- reaction Ru(C2H5)Cp(CO)2* → Ru(cyclo[CCHCHCHCH])(C2H5)(CO)2* + H* on Ru(10-15) precovered with 8.9 CO per nm², in-plane cell area 1.69 nm²: harmonic transition-state theory on r²SCAN+rVV10//rev-vdW-DF2 (remark: the same calculation in rev-vdW-DF2 missed its lab check on clean surfaces' barriers; the barrier may be far too high, as the path may not begin at the reactant's lowest pose; may be too fast, as any rise to the separated fragments isn't counted) log10 of the forward rate constant in s⁻¹ (200 °C) 3.8, log10 of the forward rate constant in s⁻¹ (300 °C) 5.4, log10 of the forward rate constant in s⁻¹ (400 °C) 6.5
- Rh(hfac)(CO)2* → Rh(hfac)(CO)* + CO* on Rh(211) + 5.6 O/nm², 1.78 nm² cell, hfac: hexafluoroacetylacetonate: harmonic transition-state theory on rev-vdW-DF2 (remark: this method missed its lab check on clean surfaces' barriers; may be too fast, as any rise to the separated fragments isn't counted) log10 of the forward rate constant in s⁻¹ (200 °C) 10.8, log10 of the forward rate constant in s⁻¹ (300 °C) 11.2, log10 of the forward rate constant in s⁻¹ (400 °C) 11.4, log10 of the reaction probability per collision from the gas (300 °C, if the layer doesn't block it) 0.0